At the BEEF-vdW level, Rb2CaH4 [#139] shows an average electron effective mass of 0.81 m_e.

According to SevenNet-0 (machine-learned potential), TiTa2W6 [#162] has a Voigt–Reuss–Hill shear modulus of 47.88 GPa, a polycrystalline Young's modulus (Hill) of 135.7 GPa, an elastic stiffness coefficient c11 of 330.9 GPa, an elastic stiffness coefficient c12 of 240.6 GPa, an elastic stiffness coefficient c13 of 225.6 GPa and an elastic stiffness coefficient c33 of 409.8 GPa.

At the PBEsol level, RbLiGeF6 [#149] shows an average volume per atom of 15.6 Å³ per atom.

According to HSE06, TaRhAu [I4mm] (remark: doubtful: it includes the strain energy of another functional's geometry) has a formation energy per atom of -0.47 eV/atom.

According to MACE-MPA-0 (machine-learned potential), TaVSi6C8 [#6] (uniaxial strain ε = -1.5% along [100]) has an average volume per atom of 11.0 Å³ per atom.

At the r2SCAN level, Fe3Pt2Pd5 [#123] (in the Fe3Pt2Ni5 lattice) shows a magnetic moment per atom of 1.10 μB/atom.

According to PBEsol+SOC, LaAg3Sb2 [#164] has a calculated E_gap of 0.00 eV.

According to PBEsol+DMFT, MoPd4 [#87] has a highest long-lived on-site d-electron moment in the paramagnetic (PM) phase of 0.366 μB, a max. d-shell μ_inst of 1.900 μB and a mass enhancement m*/m of 1.223.

According to LDA, Ca2MnBr6 [#148] (remark: doubtful: it includes the strain energy of another functional's geometry) has a formation energy per atom of -1.83 eV/atom.

At the LAK level, CrRuFeGa [#216] shows a calculated E_gap of 0.00 eV.

At the PBEsol+DMFT level, W3Mo4 [#42] (uniaxial strain ε = +0.8% along [001]) shows a highest long-lived on-site d-electron moment in the paramagnetic (PM) phase of 0.100 μB, a max. d-shell μ_inst of 1.752 μB and a mass enhancement m*/m of 1.066.

At the MACE-MPA-0 (machine-learned potential) level, Ge6STe5 [C2/m] shows a lowest zone-centre optic mode frequency (negative when imaginary) of -97.09 cm⁻¹.

According to rev-vdW-DF2, chromium disulfide (CrS2) [#122] has a ρ_calc of 3.023 g/cm3, a mean nearest-neighbor separation of 2.172 Å, a lattice parameter along the a axis of 5.100 Å, a cell length c of 9.809 Å and a shortest interatomic distance involving Cr of 2.172 Å.

According to r2SCAN+D4, ZnN6 [C2] has a median of the energy distribution of optical transitions of 6.211 eV.

According to r2SCAN, SrMnIn3 [#221] has an incompressibility of 43 GPa.

At the LDA level, In4AlP4Sb [#44] (biaxially strained by +3% in the (001) plane) shows a calculated E_gap of 0.38 eV.